We ran vdW-DF-cx on hexagonal TiRhPt (P6$_{3}$/mmc, hexagonal) and found that its ΔE$_{f}$ is -0.8 eV per atom.